Computed values

Task: estimate the PBEsol result for a LaRuGe3(100) slab (I4mm, #107) (4.4 Å thick layer).
Answer: work function 4.25 eV

Task: estimate the r²SCAN result for an Ag3Cu4(100) slab (I4/mmm, #139) (5.7 Å thick layer) (remark: doubtful: the cells may differ in a second way, such as a distortion that only some of them made, so their differences needn't come from the stated change).
Answer: work function 4.26 eV

Q: What does HSE06 give for the (110) surface of Hf3ZrCo2 (Pmc21) (7.6 Å film)?
A: The work function is 3.44 eV.

Task: estimate the PBEsol result for the (001) surface of Ni8Al (I4/mmm) (5.2 Å film).
Answer: work function 5.00 eV

Task: estimate the optB88-vdW result for a (10-10)-oriented film of Mg5Cu (t_film ≈ 9 Å, surface ∥ parent {11-20}_hex, In replacing the outermost Mg).
Answer: work function 4.05 eV

Q: What does PBEsol give for a Zr6PdTe2(10-10) slab (P-62m, #189) (13.3 Å thick layer)?
A: The work function is 3.71 eV.

Q: What does r²SCAN give for a sheet of Ta2NbMo2S10 (Cm) (2 layers)?
A: The work function is 6.06 eV.

Q: What does HSE06 give for a Hf2Se3(010) slab (C2/c, #15) (16.7 Å thick layer)?
A: The work function is 3.95 eV.

Q: What does r2SCAN+rVV10 give for a Ti4Ag3(110) slab (I4/mmm, #139) (6.1 Å thick layer)?
A: The work function is 4.02 eV.

Q: What does PBEsol give for the (001) surface of Zr2CuSi4 (Cmcm) (9.2 Å film)?
A: The work function is 4.39 eV.

Q: What does v2-sregTM give for a Nb2VC2(001) slab (C2/m, #12) (5.5 Å thick layer)?
A: The work function is 3.44 eV.

Task: estimate the r²SCAN result for the (11-20) surface of HfPo (P63/mmc) (5.6 Å film).
Answer: work function 3.65 eV

Q: What does r²SCAN give for a Sc2ZrPd3(110) slab (P4/mmm, #123) (6.8 Å thick layer)?
A: The work function is 3.63 eV.

Task: estimate the PBEsol result for a Zn2In3(100) slab (P4/mbm, #127) (3.6 Å thick layer).
Answer: work function 3.88 eV

Task: estimate the r²SCAN result for a SrLa4Pt4(100) slab (I4/m, #87) (19.1 Å thick layer).
Answer: work function 2.91 eV

Q: What does PBEsol give for the (110) surface of In2PAs (P4/mmm) (13.9 Å film)?
A: The work function is 4.66 eV.

Q: What does PBEsol give for a (010)-oriented film of Sr4RhAg (≈14-Å-thick layer with the outermost Sr substituted by Ca, indices in the ordered crystal's lattice basis)?
A: The work function is 2.83 eV.

Q: What does r2SCAN+D3(BJ)-ATM give for an ordered SrMg0.5Zn0.5(110) slab (Fm-3m, #225) (11.2 Å thick layer)?
A: The work function is 2.82 eV.

Q: What does r2SCAN+rVV10 give for the (110) surface of MnNiN2 (I-42d) (6.0 Å film)?
A: The work function is 5.08 eV.

Task: estimate the HSE06 result for an Au2AgIn(100) slab (I-4m2, #119) (10.2 Å thick layer).
Answer: work function 4.36 eV

Q: What does r2SCAN+SOC give for a Ta11Nb(010) slab (Cmmm, #65) (20.9 Å thick layer)?
A: The work function is 4.85 eV.

Task: estimate the BEEF-vdW result for a RhSn2(101) slab (I4/mcm, #140) (6.4 Å thick layer).
Answer: work function 4.45 eV

Task: estimate the HSE12 result for an ordered PdIn0.75Al0.25(110) slab (P4/mmm, #123) (11.1 Å thick layer) (remark: doubtful).
Answer: work function 4.61 eV

Q: What does r²SCAN give for a Sc5HfN4(100) slab (C2/m, #12) (20.2 Å thick layer)?
A: The work function is 2.55 eV.

Task: estimate the r2SCAN+SOC result for a Sc4FeBi(001) slab (C2/c, #15) (7.7 Å thick layer).
Answer: work function 3.31 eV

Task: estimate the LDA result for a TaW4Mo(010) slab (P2_1/m, #11) (8.9 Å thick layer).
Answer: work function 4.97 eV

Q: What does PBEsol give for a Ti6MoCu(100) slab (I4/mmm, #139) (8.6 Å thick layer)?
A: The work function is 4.06 eV.

Task: estimate the r²SCAN result for P substituting for Se (site 4 of 4) in a sheet of Zr3TaSe8 (12.5% P) (remark: doubtful).
Answer: work function 5.76 eV

Q: What does PBEsol give for a RhPdAs(100) slab (P4/nmm, #129) (7.7 Å thick layer)?
A: The work function is 4.68 eV.

Task: estimate the PBEsol result for a (001) film of CoSe2 (about 10 Å thick).
Answer: work function 5.21 eV

Task: estimate the LDA result for a (11-20)-oriented film of ZrAuGa (approximately 9 Å thick, with Cu on the outermost Au sites).
Answer: work function 4.10 eV

Task: estimate the PBEsol result for an YNiCuSi2(100) slab (I-4m2, #119) (5.9 Å thick layer).
Answer: work function 4.31 eV